Computed values

1. first transition state in the aqueous cleavage of the Si-Sb bond of SiH2(OH)-SbH2 (a cluster model of antimony-doped silicon) by NH2O⁻, 3 further explicit waters, etchant at 1 mol/L, associative path; at this point: Si-O forms: ωB97M-V/SMD//B3LYP-D4 Si-Sb WBO (bond to leaving group) 0.94, IAO charge on the central Si atom 0.89 e, leaving-antimony IAO charge 0.12 e, Si-O WBO (bond being formed) 0.16